DFT results

MFM capacitor at 0 V (ferroelectric: tetragonal P4mm PbZr0.5Ti0.5O3 (001), both electrodes: Au (001)), 16 cation planes thick, ending in (Zr,Ti)O2 below and PbO above, ordered alloy, fcc Au strained to fit the film, abrupt single-domain model, polarized toward the top interface, planes counted from the interface that the polarization points away from | r2SCAN+rVV10 (remark: not checked against measurements) | density of states at the Fermi level in cation plane 1: 0.0098 per eV per cation | density of states at the Fermi level in cation plane 2: 0.0029 per eV per cation | density of states at the Fermi level in cation plane 3: 0.00060 per eV per cation | density of states at the Fermi level in cation plane 4: 5.3e-05 per eV per cation | density of states at the Fermi level in cation plane 5: 2.2e-05 per eV per cation | density of states at the Fermi level in cation plane 6: 1.2e-06 per eV per cation